Simulation summary

Formula; Symmetry; System; Method; Remark; Result; observed
MgO(100) on a LaCuO₂(011̄2) substrate; -; -; r2SCAN+rVV10 with HSE06 band edges; -; "valence-band offset (MgO minus LaCuO₂) -0.875 eV; conduction-band offset (MgO minus LaCuO₂) 2.00 eV"; -
NbC(100)/ML InSe contact; -; -; r2SCAN+rVV10 with HSE06 band edges; this method failed a lab check: a barrier's change between two contacts, against spectra; "Schottky barrier height for electrons -0.0138 eV; Schottky barrier height for holes 2.43 eV"; -
GaAs(110) on a ZnSe(110) substrate; -; -; r2SCAN+rVV10 with HSE06 band edges; -; "valence-band offset (GaAs minus ZnSe) 1.03 eV; conduction-band offset (GaAs minus ZnSe) -0.00771 eV"; the interface of GaAs with ZnSe: valence band offset = 0.96 eV (in size, ZnSe deposited on GaAs at 300 C), conduction band offset = 0.05 eV (ZnSe's edge is the higher, (100) face, crystalline ZnSe on GaAs(100), photoemission)
NaYC3; Pmmn; -; r2SCAN; -; volume 16.4 Å³ per atom; -
SrMg₂N₂(101̄1)/TeO₃(011̄2) interface; -; -; r2SCAN+rVV10; -; "work of separation 2.79 J/m^2; smallest cross-interface atomic separation 1.31 Å; interfacial dipole shift -4.99 eV"; -
ZnF₂(100) covered by bcc W(110), lattice match 2; -; -; r2SCAN+rVV10 with HSE06 band edges; this method failed a lab check: a barrier's change between two metals on one substrate; "Schottky barrier height for electrons 1.19 eV; Schottky barrier height for holes 4.96 eV"; -
ferroelectric orthorhombic HfO₂(210) on a trigonal SiO₂(101̄0) substrate; -; -; r2SCAN+rVV10 with HSE06 band edges; -; "valence-band offset (HfO₂ minus SiO₂) 0.748 eV; conduction-band offset (HfO₂ minus SiO₂) -1.08 eV"; -
trigonal Rb₃LuNb₂O₈; P3̄m1; -; r2SCAN; -; total magnetic moment per atom 0.00 Bohr magnetons per atom; -
YIr2Si2; I4/mmm; -; r2SCAN; -; "energy released on reaction with solid magnesium 0.06 eV per Mg atom; first-step mass gain due to Mg uptake 9.2 %"; -
amorphous LaScO₃–4H-SiC interface; -; -; dielectric-dependent PBE0; a learned potential made the glass; computed E_g (insulator) 5.46 eV; -
rhombohedral HfAl; R3̄m; partner: sapphire(0001); r2SCAN+rVV10; -; r2SCAN+rVV10 work of adhesion W_ad with α-Al₂O₃(0001) 1.86 J/m^2; -
4H SiC(112̄0)/rhombohedral Ga₂O₃(011̄2) interface; -; -; r2SCAN+rVV10; -; "work of separation 3.80 J/m^2; smallest cross-interface atomic separation 1.67 Å; interfacial dipole shift 0.812 eV"; -
LaCuO₂(011̄2)/Si(100) interface; -; -; r2SCAN+rVV10; -; smallest cross-interface atomic separation 1.72 Å; -
AlGaN₂(010) [wurtzite (10-10)] covered by ZrSi₂(010), lattice match 2; -; -; r2SCAN+rVV10 with HSE06 band edges; this method failed a lab check: a barrier's change between two metals on one substrate; "Schottky barrier height for electrons 1.27 eV; Schottky barrier height for holes 3.11 eV"; -
Pt(111)/ML BiOCl contact; -; -; r2SCAN+rVV10; -; "unrelaxed W_sep 0.460 J/m^2; height of the monolayer above the substrate surface 2.94 Å; contact work function 5.87 eV; vacuum level with the sheet relative to that without it -0.661 eV"; -
PbTiO₃/CaSnO₃ heterojunction on a (001) GdScO₃ substrate; -; -; a dielectric-dependent hybrid+SOC; -; "valence-band offset (PbTiO₃ minus CaSnO₃) 1.89 eV; computed band gap of PbTiO₃ 2.42 eV; computed band gap of CaSnO₃ 4.95 eV"; -
K₀.₅Ag₀.₅NbO₃/CaSnO₃ heterojunction on a (001) KTaO₃ substrate; -; -; a dielectric-dependent hybrid+SOC; -; "valence-band offset (K₀.₅Ag₀.₅NbO₃ minus CaSnO₃) 1.07 eV; computed band gap of K₀.₅Ag₀.₅NbO₃ 2.71 eV; computed band gap of CaSnO₃ 4.83 eV"; -
ZnSiN₂(010) on a cubic ZnS(110) substrate; -; -; r2SCAN+rVV10 with HSE06 band edges; -; "valence-band offset (ZnSiN₂ minus ZnS) -0.802 eV; conduction-band offset (ZnSiN₂ minus ZnS) 0.673 eV"; -
Ta(110)–HfO₂(101) (tetragonal zirconia structure) interface; -; -; r2SCAN+rVV10; -; interfacial spacing d 1.30 Å; -
P-3m1 SnSe2(0001) on P63/mmc MoSe2(0001); -; -; r2SCAN+rVV10 with HSE06 band edges; -; "valence-band offset (SnSe₂ minus MoSe₂) -0.862 eV; conduction-band offset (SnSe₂ minus MoSe₂) -0.995 eV"; -
Im-3m Cs(110) on R-3m B(11-20), fit 3; -; -; r2SCAN+rVV10; -; "smallest cross-interface atomic separation 2.90 Å; interfacial dipole shift -1.93 eV"; -
Ir in contact with Ga₂AsP(110); -; -; r2SCAN with HSE06 band edges; "this method failed a lab check: a barrier's change between two contacts on one III–V crystal; this method failed a lab check: a barrier's change between two nitrides or other such compounds on Si or Ge"; "Schottky barrier height for electrons 1.19 eV; Schottky barrier height for holes 0.613 eV"; -
CdF₂(111) on a cubic ZnS(111)A substrate, lattice match 2; -; -; r2SCAN+rVV10 with HSE06 band edges; -; "valence-band offset (CdF₂ minus ZnS) -3.61 eV; conduction-band offset (CdF₂ minus ZnS) -1.79 eV"; -
NbC(100)/HfN(100) interface; -; -; r2SCAN+rVV10; -; "work of separation 3.90 J/m^2; smallest cross-interface atomic separation 2.20 Å; ΔΦ (NbC relative to HfN) 1.55 eV"; -